amorphous SiO2 with a surface OH density of 4.1 nm⁻², surface O atom (bonded to Si, and to Ga of the adsorbate; 0.6 Å below the adsorbate-free surface's top heavy atom; one of 2 alike) beside the adsorbed product of the step O-H* + (O)2GaEt* → (O)3Ga* + C2H6 (earlier: GaEt3 binds at O-H and loses Et as C2H6, then the grafted group loses Et as C2H6 to another O-H), coverage 0.69 × 10¹⁴ cm⁻²
functional: r²SCAN on r²SCAN+rVV10 geometries
remark: one small patch, and a learned potential made the glass; the surface is metastable, as it has a lower form; the product may have lower forms
initial-state Bader charge of O (no core hole): -1.42 e
atoms-in-molecules (AIM) charge on O with the core vacancy present and its charge counted: -0.80 e
highest minus lowest initial-state O 1s core-level shift (CLS) among like atoms: 0.06 eV

bare amorphous InGaZnO4 substrate, surface Ga atom (bonded to 3 O, and to N of the adsorbate; 1.8 Å below the adsorbate-free surface's top heavy atom) beside intact adsorbed SiMe3(NHSiMe3), coverage 0.86 × 10¹⁴ cm⁻²
functional: HSE06 ΔSCF on r²SCAN+rVV10 geometries
remark: its lab check passed, but had no case like this; one small patch, and a learned potential made the glass; a bond of the surface opens
Ga 2p3/2 relative binding energy (substrate line set to zero): 0.04 eV

Si, nitrogen in an interstitial position (N(i)), spin magnetic moments of 1 and 0 μB in charge states 0 and -1, respectively, metastable in charge state 0
functional: DFT (r2SCAN)
remark: such values missed their lab check
ΔE_rel at q = 0, initial geometry q = -1: 0.09 eV
Huang-Rhys parameter for charge state 0, from the relaxed geometry of charge state -1: 4.4
effective mode energy in charge state 0, one-dimensional 0/-1 configuration coordinate: 21 meV
ΔE_rel at q = -1, initial geometry q = 0: 0.11 eV
Huang-Rhys parameter for charge state -1, from the relaxed geometry of charge state 0: 6.0
effective mode energy in charge state -1, one-dimensional 0/-1 configuration coordinate: 18 meV

Rh [Fm-3m], oxygen atoms inserted at random interstitial positions, 2.9 defects per 100 lattice sites
functional: DFT-PBEsol
rms displacement u_rms of atoms from their lattice sites: 0.10 angstrom
largest principal strain against the perfect crystal at equal volume (in any cell, uncertain by up to 2 points): 0.1 %
average number of Rh neighbors per interstitial atom: 4

vacancy of oxygen at the 180-degree domain wall on (110) in polar orthorhombic (Pca21) HfO2, with the tetragonal pattern reversed and the polar layers in register, charge 0, defect at (0.25, 0.75, 0.25) of the non-polar parent's cell, 3-fold O site, one defect per 73 Å² of wall
functional: HSE06 on r²SCAN+rVV10 geometries
remark: not checked against measurements
binding energy between defect and domain wall, Eb > 0 for attraction: 0.321 eV
magnitude of the energy change of the defect from one domain to the other: 0.003 eV

Ru(0001) (clean surface), benzaldehyde adsorbed, supercell area of 1.01 nm²
functional: RPBE//r²SCAN+rVV10
remark: not checked against measurements
molecular ΔE_ads (negative for binding): -1.01 eV

β-Si3N4, carbon–hydrogen defect pair (C(Si)–H(i)), M_tot = 0 μ_B at q = -1, M_tot = 1 μ_B at q = -2
functional: HISS
remark: it has rearranged away from the named sites; one charge is never the lowest (negative U); such values missed their lab check
ΔE_rel at q = -1, initial geometry q = -2: 2.17 eV

SiClF3(a) → SiClF2(a) + F(a) on the Si-terminated (111) face of CoSi2
functional: RPBE//rev-vdW-DF2
remark: the reactant is unbound in this method, so this means little
activation energy from the adsorbed reactant: 1.37 eV

Pt5 cluster adsorbed on the bare (100) surface of distorted cubic TaN, most stable configuration found, no reaction with the surface
functional: r²SCAN+rVV10
remark: this method missed its lab check; rests on an intact structure that is metastable against reacting with the surface; the program warned about an electronic state; the slab's magnetism may be an artefact; a soft, vacancy-free slab, unlike the real crystal
reaction energy for cluster(N) → cluster(N−1) + isolated adatom, all adsorbed: 1.03 eV

an isolated pair of neutral V and Xe atoms, lowest electronic state found, classical scattering by the repulsive part of the potential, Xe striking V at rest, by laboratory energy
functional: scalar-relativistic r²SCAN
remark: not checked against measurements
elastic stopping cross section at 358 eV: 698 eV Å²
elastic stopping cross section at 1073 eV: 1270 eV Å²
elastic stopping cross section at 3577 eV: 2160 eV Å²
elastic stopping cross section at 10732 eV: 3340 eV Å²

bare Mo(110) versus amorphous Si3N4 with 4.3 NH2 and 4.3 NH per nm², initial uptake of MoCl5 after the inhibitor p-toluidine (100 Pa; a full layer wherever it stays), precursor at 10 Pa
functional: transition-state theory on rev-vdW-DF2//r²SCAN+rVV10 (no better than guessing on published processes)
remark: this method missed its lab check on sticking probabilities; first steps on ideal surfaces, not a film's selectivity; one patch of a glass that a learned potential made; the limits are for a further step that takes 1 s or no time; the slab has a lower form; this approach missed its lab check on selectivity; uptake on Mo(110) may be too high; uptake on Si3N4 may be too high
lower limit of log10 of the uptake-rate ratio Mo(110)/Si3N4 at 550 °C: -1.2
log10(uptake rate on Mo(110) / uptake rate on Si3N4) at 550 °C, upper limit: 1.4

wurtzite GaN with Zn on 16.7% of the cation sites and Ta on 8.33% of the cation sites, stress-free, one quasi-random Ga36Zn8Ta4N48 cell
functional: r²SCAN+rVV10
remark: this method missed its lab check
ε∞ (E ⊥ c): 5.80
optical dielectric constant along the c-axis: 6.01

interstitial O in amorphous In-Ga-Zn oxide (In:Ga:Zn = 4:1:1), at a site where it rests at charge 0 as a peroxide ion, with O bonded to In at 2.21 Å, In at 2.24 Å, and O bonded to In at 2.16 Å, In at 2.19 Å, In at 2.36 Å
functional: hybrid DFT (HSE06)
remark: a learned potential made the glass; not checked against measurements, and a related check on crystals missed; one site in one model
transition level (2-/0) above Ev: 1.56 eV

amorphous Al2O3 with 7.2 OH per nm², reaction pyrrole → NC4H4* + H* (by N-H scission), 1.11 nm² cell, gas at 10 Pa
functional: transition-state theory on optB88-vdW//r²SCAN+rVV10
remark: r2SCAN+rVV10 missed its lab check on sticking probabilities; includes a surface proton's move; one patch of a glass that a learned potential made; the slab has a lower form; with estimated vibrations
log10(k/s⁻¹) from the adsorbed state at 250 °C: -2.0

tungsten (110) surface with half a monolayer of oxygen adsorbed in three-fold hollows in a (2×1) pattern, reaction SiMe3(NMe2) → SiMe3* + NMe2* (dissociative adsorption), surface supercell of 1.13 nm²
functional: r²SCAN+rVV10
d(Si–N) at the TS (bond cleaved): 2.21 angstrom
lower bound on ν‡ (imaginary mode, absolute value): 70 cm⁻¹

otherwise clean germanium(001)-2×1, strained by −3.0% in-plane, reaction BH2* → BH* + H* (decomposition of an adsorbed fragment; the group's H moves to a surface Ge atom that is two bonds from its site, and its B atom bonds to a surface Ge atom that is bonded to its site) at the two atoms of one dimer (Ge-BH2 and Ge-H), surface supercell of 2.41 nm²
functional: RPBE//r²SCAN+rVV10
remark: r2SCAN+rVV10 missed its lab check on barriers; the surface rearranged as it relaxed
activation energy Ea: 1.60 eV
reverse activation barrier Ea(rev): 0.90 eV

amorphous Ga-Zn oxide (Ga:Zn = 1:1), Zn atom (neighbours O at 1.96, 2.04 and 2.35 Å; H at 1.60 Å; nearest metal Ga at 2.64 Å; 1.6 Å from the defect) at an O vacancy holding one H (charge -1; as H on metal; the missing O was bonded to 1 Ga and 3 Zn; nearest metals Ga at 1.5 Å, Zn at 1.7 Å, Zn at 1.8 Å, Zn at 2.0 Å and Ga at 3.3 Å)
functional: LAK ΔSCF on r²SCAN geometries
remark: not checked against measurements; a learned potential made the glass; metals trap two of the electrons, and in HSE06 such forms are almost never as stable as charge +1; without the cell's charged background, about 0.2 eV higher per unit of positive charge
zinc 2p core-level binding energy minus its mean value in the film without defects: 0.56 eV

Si-Si bond scission by HF2⁻(aq) in Si(OSiH3)3-SiH3 (a molecular model of Si under native oxide), associative pathway, 3 additional explicit waters, etchant concentration 1 mol/L
functional: ωB97M-V/C-PCM//B3LYP-D4
remark: this method missed its lab check; the change with temperature is unreliable; B3LYP-D4 and ωB97M-V disagree, so the saddle may be misplaced
log10(k_Eyring/s⁻¹) per bond at 80 °C with 1 mol/L etchant: -1.0

BH2N(C(CH3)(NCH3))(CH3)/Cu(111)
functional: rev-vdW-DF2
minimum adsorbate–surface B–Cu distance: 2.17 angstrom
minimum adsorbate–surface H–Cu distance: 1.78 angstrom
minimum adsorbate–surface N–Cu distance: 2.06 angstrom
max. B-H bond length (adsorbate): 1.26 angstrom
boron–nitrogen bond length in the adsorbate: 1.50 angstrom
max. N-C bond length (adsorbate): 1.47 angstrom

the reaction SiCl3CH2CHCH2* → CH2CHCH2* + SiCl3* on Si-terminated PtSi(011) (axes b < a < c)
functional: rev-vdW-DF2
remark: a lower path, on which other bonds change too, may exist
C-Si separation at the saddle point for the dissociating bond: 1.99 angstrom
magnitude of the imaginary frequency at the transition state in the rigid-slab approximation: 78 cm⁻¹
total net Bader charge of the adsorbed species in the TS geometry: -0.42 e
zero-point energy correction to the forward activation energy: -0.07 eV

Si(CH3)(N(C(CH3)(NCH(CH3)2))(CH(CH3)2)) adsorbed on Co(0001)
functional: r²SCAN+rVV10//rev-vdW-DF2
remark: the same calculation in rev-vdW-DF2 missed its lab check
energy of formation from CH4(g), SiH4(g), NH3(g) and H2(g): 5.54 eV

KAu4Sn2 [I-4c2], r2SCAN structure
functional: DFT (r2SCAN)
Sharvin conductance per unit area through the (001) plane: 0.489 ×10¹⁵ S/m²
Sharvin conductance per unit area through the (100) plane: 0.340 ×10¹⁵ S/m²
Sharvin conductance per unit area through the (110) plane: 0.346 ×10¹⁵ S/m²
Sharvin conductance per unit area through the (101) plane: 0.446 ×10¹⁵ S/m²
Sharvin conductance per unit area through the (111) plane: 0.423 ×10¹⁵ S/m²

non-crystalline sp² BN, reaction B-N + H2 → B-H + H-N of one molecule with one B-N bond, one typical site with d(B–N) = 1.46 Å, CN(attacked B) = 3 N, CN(leaving N) = 3 B, ∠B–N–B = 119° and 129° to this bond, evaluated in the reactant complex
functional: r²SCAN+rVV10
remark: the glass is a bond-switching model
separation between the B under attack and the departing N: 1.46 angstrom
distance of the molecule's attacking hydrogen atom from the attacked boron atom: 3.23 angstrom
H···H distance (attacking atom of the molecule to transferred atom): 0.75 angstrom
distance between the leaving N and the transferred H: 3.18 angstrom

gaseous RuO3F2, name: difluorotrioxoruthenium
functional: binary-encounter-Bethe (BEB) theory on Hartree-Fock orbitals with an ωB97M-V threshold
remark: not checked against measurements; its ionization threshold is unsure; Hartree-Fock's electronic state may differ from DFT's; spin-contaminated
total ionization cross section at an incident electron energy of 15 eV: 0.0344 Å²
total ionization cross section at an incident electron energy of 20 eV: 0.787 Å²
total ionization cross section at an incident electron energy of 30 eV: 3.34 Å²
total ionization cross section at an incident electron energy of 50 eV: 6.37 Å²
total ionization cross section at an incident electron energy of 70 eV: 7.72 Å²
total ionization cross section at an incident electron energy of 100 eV: 8.44 Å²

elementary step acac* → CH3C(O)CHC(CH2)O* + H* on the (111) surface of molybdenum, acac: acetylacetonate
functional: harmonic transition-state theory on rev-vdW-DF2
remark: this method missed its lab check on barriers
log10 of the forward rate coefficient in s⁻¹ at 200 °C: 10.0
log10 of the forward rate coefficient in s⁻¹ at 300 °C: 10.5
log10 of the forward rate coefficient in s⁻¹ at 400 °C: 10.8
log10 of the site-normalized backward rate constant in s⁻¹ at unit coverages, 300 °C: 6.2

wurtzite GaN with B on 2.08% of the cation sites, stress-free, one quasi-random Ga47BN48 cell
functional: r²SCAN+rVV10
remark: not checked against measurements
k_t²: 1.5 %

c-In2O3, manganese atom occupying an indium lattice site (Mn(In)), Wyckoff position 24d, coordinated by 6 O at an average distance of 2.19 Å
functional: DD-RSH-CAM
remark: a further charge may be stable; the carriers may be the host's own; a charge may not be stable; this method missed its lab check
q_max (stable charge states): 4 e

elementary step TiI4* + AlI2* → AlI3* + TiI3* on the Al-terminated (110) surface of γ-TiAl
functional: RPBE//rev-vdW-DF2
remark: may include the slab's own magnetism; an adsorbed state has a lower form, perhaps behind a barrier; the path may rise further; a lower minimum lies just before the saddle; only an estimate, as no saddle converged; a reactant or product has no intact minimum; further bonds break past the saddle
barrier height from the separately adsorbed reactants: 0.32 eV

H2 on p(2×2)-O/Ir(111), 0.25 ML O in fcc hollows, coverage 0.98 per nm², reacted: split into 2 × H (on Ir), 1 H-H bond opened
functional: r²SCAN+rVV10
net Bader charge of the original adsorbate species: -0.13 e
adsorbate-induced work-function shift, Δφ: -0.01 eV

beta-Ga2O3, vacancy on the O sublattice, O site (CN = 3, incl. 2 Ga_tet), net charge +2
functional: HSE06 (partly with r²SCAN force constants) + T-matrix
remark: not checked against measurements; the defect's scattering is probably a little low; a weak resonance can come from the cell's size; a lower structure may have been missed; this charge state may not be the stable one
frequency of resonant phonon scattering: 1.9 THz

dissociation of gaseous AsOCl2⁺ into AsCl2 and O⁺
functional: ωB97M-V//ωB97X-D3(BJ)
remark: not checked against measurements
energy of dissociation at 0 K: 7.36 eV

tetragonal Hf0.5Zr0.5O2 (P42/nmc) whose cation sites are 6.25% Al and 3.12% Ce and whose O sites are 1.56% vacant for charge compensation, fully relaxed, single Zr15Hf14Al2CeO63 SQS
functional: DFT (r2SCAN)
remark: not checked against measurements; the tetragonal cell is distorted, and is tetragonal only on average
min(apc, bpc, cpc): 5.077 angstrom
intermediate pseudocubic lattice constant: 5.094 angstrom
longest pseudocubic lattice parameter: 5.225 angstrom